DFT results

With DFT (LDA), we obtain for P on the C site (site 4 of 4) in trigonal TiSi3C4 (P3m1) (substitution level 1/16) an a of 3.150 Å, a lattice parameter c of 10.40 Å, an average nearest-neighbor distance at the 4-coordinate dopant site of 2.247 Å and a per-atom volume change ΔV/V0 of 3.410 %.
With PBE+D3(BJ), we obtain for Sn on the In site in monoclinic LiInBr2I2 (P2/m) (substitution level 1/4) an a of 6.670 Å, a lattice parameter b of 4.079 Å, a lattice parameter c of 6.871 Å, an average nearest-neighbor distance at the 6-coordinate dopant site of 2.925 Å and a per-atom volume change ΔV/V0 of 0.108 %.
With DFT-PBEsol, we obtain for hexagonal TiNbInC (P-6m2) an a of 3.110 Å and a lattice parameter c of 14.30 Å.
With DFT-PBEsol, we obtain for orthorhombic Al3GaN3As (Amm2) an a of 3.258 Å, a lattice parameter b of 6.829 Å, a lattice parameter c of 9.440 Å, a crystallographic density Dx of 4.231 g/cm3, a mean NN distance of 1.996 Å and an average distance d_avg from Al to the 3 nearest atoms of 1.974 Å.